Simulation summary

| Formula | Space group | Case | Theory | Remark | Result |
|---|---|---|---|---|---|
| MgPd₂Ga | P4/mmm | neutral Ga antisite on the Pd site (GaPd), 32 atoms/cell | mBEEF | - | average DOS within approximately ±0.4 eV of the Fermi level 0.356 states/eV per atom |
| WPd₁₂In₃ | P4/mmm | neutral Pd-site vacancy (VPd) (site 2 of 5), 32-atom cell, chemical potentials of the pure elements | HSE06 | doubtful: it includes the strain energy of another functional's geometry | ΔEf 1.51 eV |
| AuCu₁₄Zn | Amm2 | neutral interstitial C (Cᵢ), 48-atom cell, chemical potentials of the pure elements | r2SCAN | - | ΔEf 2.36 eV |
| Hf₃NbAl₂C₂ | P3m1 | neutral native C interstitial (Cᵢ), 32 atoms/cell | rev-vdW-DF2 | - | average DOS within approximately ±0.4 eV of the Fermi level 0.372 states/eV per atom |
| In₂GaN₃ | P3̄m1 | (101̄0) surface, 5.5 Å thick layer | vdW-DF | doubtful: it includes the strain energy of another functional's geometry | surface energy γ 1.66 J m-2 |
| Ga₂Al₃As₂Sb₃ | R3m | (112̄0) surface, 8.4 Å thick layer | TPSS | - | electron affinity χ 4.02 eV |
| wurtzite-derived zinc silicon nitride | - | substitutional Rh impurity at the Zn site (RhZn), 1 out of 8 | HSE06 | - | computed widest band gap in the vicinity of the Fermi level 2.321 eV; computed E_LUMO − E_HOMO 2.321 eV; net spin magnetic moment per cell 3 Bohr magnetons; largest atomic spin magnetic moment 1.876 Bohr magnetons |
| LaPt₃Sb | I4mm | (100) surface, 12.5 Å thick layer | r2SCAN+D3(BJ) | - | E_vac − EF 3.79 eV |
| geikielite (magnesium metatitanate) | - | substitutional Y impurity at the Mg site (YMg), 1 out of 8 | SCAN+rVV10 | - | net spin magnetic moment per cell 1 Bohr magnetons; largest atomic spin magnetic moment 0.471 Bohr magnetons |
| VPd | P4/nmm | (001) surface, 17.8 Å thick layer | HISS | - | E_vac − EF 5.22 eV |
| Ta2CrS5Se | Cm | - | HSE06+D3(BJ) | - | computed electronic band gap 0.00 eV |
| HfZr2PtTe8 | P3m1 | Sb substituting for Te (site 3 of 8), 1 in 32 | r2SCAN+D3(BJ)+SOC | doubtful: it includes the strain energy of another functional's geometry | substitution energy 1.40 eV |
| ZrPt3Se5Te3 | P3m1 | neutral Se vacancy (site 1 of 5), 36-atom cell | HSE06 | - | average DOS within approximately ±0.4 eV of the Fermi level 0.264 states/eV per atom |
| Hf₅Ru₄Ni | P4/mmm | (110) surface, 4.5 Å thick layer | HSE06 | doubtful: it includes the strain energy of another functional's geometry | surface energy γ 2.19 J m-2 |
| BaMg2Bi2 | I4/mmm | - | r2SCAN | - | lattice parameter a 4.651 angstrom; unit-cell parameter c 15.08 angstrom |
| Ag3SiTe4 | I-42m | As substituting for Si, 1 in 5 | r2SCAN | - | average DOS within approximately ±0.4 eV of the Fermi level 0.484 states/eV per atom |
| MnCr₂O₈ | P3̄ | - | LDA | - | computed electronic band gap 1.08 eV |
| RbTlC₂O₆ | R3̄ | neutral interstitial H (Hᵢ), 30 atoms/cell | r2SCAN | - | net spin magnetic moment per cell 1 Bohr magnetons; largest atomic spin magnetic moment 0.243 Bohr magnetons |
| AgCu₄Al₃ | Pmma | substitutional Au impurity at the Ag site (AuAg), 1 out of 4 | HSE06 | - | substitution energy -0.58 eV |
| MgMnIn4S8 | R3m | - | r2SCAN+rVV10 | not the ground state | computed widest band gap in the vicinity of the Fermi level 0.250 eV; computed E_LUMO − E_HOMO 0.250 eV |
| Ca₄Au₃Zn | Pmm2 | - | HSE06 | - | average DOS within approximately ±0.4 eV of the Fermi level 0.479 states/eV per atom |
| MnPt5P | P4/mmm | Co substituting for Pt (11-fold site), 1 in 20 | PBEsol+DMFT | - | maximum dynamically screened moment of a d shell in the paramagnetic state 4.125 Bohr magnetons; highest instantaneous on-site magnetic moment of the d electrons 4.205 Bohr magnetons |
| Al₂TaNbO₈ | Cm | substitutional N impurity at the O site (NO) (site 8 of 8), with 4.17% nitrogen | r2SCAN | doubtful | computed widest band gap in the vicinity of the Fermi level 1.971 eV |
| Pd₂Cu₇ | P3̄1m | (112̄0) surface, 9.0 Å thick layer | r2SCAN+SOC | doubtful: it includes the strain energy of another functional's geometry | surface energy γ 1.71 J m-2 |
| Mo₂VReS₈ | Cm | - | TASK | - | average DOS within approximately ±0.4 eV of the Fermi level 0.361 states/eV per atom |
| CoB | I41/amd | (110) surface, 6.2 Å film | LDA | - | average DOS within approximately ±0.2 eV of the Fermi level 0.681 states/eV per atom |
| HfTaSnSe₆ | P3m1 | substitutional Nb impurity at the Ta site (NbTa), 1 out of 4 | BEEF-vdW | - | average DOS within approximately ±0.4 eV of the Fermi level 0.265 states/eV per atom |
| Zr₄N | Cmce | (110) surface, 8.4 Å thick layer | r2SCAN | - | average DOS within approximately ±0.2 eV of the Fermi level 1.033 states/eV per atom |
| Sn₃Ge₄C | P3m1 | (112̄0) surface, 4.0 Å thick layer | HISS | - | average DOS within approximately ±0.2 eV of the Fermi level 0.322 states/eV per atom |
| In2Ga3AsSb4 | Imm2 | (010) surface, 4.4 Å film | r2SCAN | - | electron affinity χ 4.18 eV |
| Au₅Ag₂Zn₅ | C2/m | neutral Zn antisite on the Au site (ZnAu) (next to 2 Ag, 3 Au and 7 Zn), 36 atoms/cell | HSE06 | doubtful | average DOS within approximately ±0.4 eV of the Fermi level 0.249 states/eV per atom |
| D011 nickel trialuminide | - | substitutional As impurity at the Al site (AsAl) (3-fold site), 1 out of 24 | r2SCAN | - | substitution energy 0.89 eV |